Calculations on the metathesis reaction AlH(CH3)2 + Zn(C2H5)2 → AlH(C2H5)(CH3) + Zn(C2H5)(CH3) in the gas phase with ωB97M-V//ωB97X-D3(BJ) yield an Eckart tunneling correction factor for the highest transition state at 100 °C of 1, an Eckart tunneling correction factor for the highest transition state at 200 °C of 1, an Eckart tunneling correction factor for the highest transition state at 300 °C of 1 and an Eckart tunneling correction factor for the highest transition state at 400 °C of 1.